When a Si atom (in C6H16NSi; bonded to 2 H and N, and to O of the surface) of reacted SiH3(NiPr2) (split into C6H16NSi (on O) and H (on Si)) on SiO₂ (amorphous, dried, strained and exposed Si, free OH: 1.4/nm²) (at a coverage of 0.69/nm²) is calculated with r2SCAN on r2SCAN+rVV10 geometries (remark: one small patch, and a learned potential made the glass; the surface is metastable, as it has a lower form; other products may be lower), the Bader atomic charge q(Si) in the electronic ground state is 2.91 e, the Bader charge on Si in the core-hole state, including the charge of the hole is 2.53 e and the ΔN_Bader of the adsorbate (core-hole state minus ground state, overestimates charge transfer) is 0.22.
We ran r2SCAN on r2SCAN+rVV10 geometries on a surface Si atom (bonded to 3 Si, and to O of the adsorbate; 0.4 Å below the adsorbate-free surface's top heavy atom) beside intact adsorbed CF3COOH on bare Si(100) p(2×2) surface with tilted dimers (at a coverage of 0.85/nm²) (remark: at best metastable, as a reacted form is lower) and found that its Bader atomic charge q(Si) in the electronic ground state is 0.70 e and its Bader charge on Si in the core-hole state, including the charge of the hole is -0.34 e.
We ran r2SCAN on r2SCAN+rVV10 geometries on a surface Si atom (bonded to H and 3 N; 2.2 Å below the adsorbate-free surface's top heavy atom) beside reacted SiHMe3 (split into C3H9Si (on N) and H (on Si)) on amorphous Si₃N₄ bearing 4.3 NH₂ groups and 4.3 NH groups per square nanometer (at a coverage of 0.86/nm²) (remark: one small patch, and a learned potential made the glass; the surface is metastable, as it has a lower form; other products may be lower) and found that its Bader atomic charge q(Si) in the electronic ground state is 2.98 e and its Bader charge on Si in the core-hole state, including the charge of the hole is 2.76 e.